rhombohedral Al3SrBa2Ge3H3 in R3 / PBEsol / volume 20.0 Å³ per atom
orthorhombic Al6WTa in Cmmm / PBEsol / lowest optical phonon at the zone centre (negative if imaginary) 69.59 cm⁻¹ / electron-phonon coupling constant λ 0.668 / electrons' mean free path at 300 K 4.623 nm
double perovskite WMgBa2O6 in Fm-3m / LDA / formation energy -3.35 eV per atom
cubic Sn2Ge in Fm-3m / MS2 / volume 26.7 Å³ per atom